L12 CrPt$_{3}$ [Pm$\bar{3}$m], +1.5% biaxial strain parallel to (001), zero out-of-plane strain by PET-OMat-S (machine-learned potential) (remark: without LO-TO splitting) -> highest Γ-point phonon frequency 185 cm-1
Mg4ZnO5 [I4/mmm], at 9 GPa by PBEsol -> atomic volume 9 Å³ per atom